Computed values

NiBi2SnO6 (space group R3), neutral Bi vacancy (site 2 of 2), 30-atom cell by PBEsol -> largest spin moment on one atom 1.475 μB